r2SCAN+D3(BJ) predicts that substitutional tellurium on the sulfur site (next to 2 Sn and 1 Ta) in TaSn3S4Se4 [P2/m, #10] (1/8 substitution) has a substitutional energy of 1.01 eV.
DD-RSH-CAM predicts that substitutional chromium on the magnesium site in antifluorite Mg2Ge (1/32 substitution) has a total spin magnetic moment of the cell of 4 μB and a maximum local spin moment of 4.034 μB.